DFT (r2SCAN) run on Ni2PtGa [P4/mmm] finished: modulus of rigidity = 92 GPa, modulus of elasticity = 240 GPa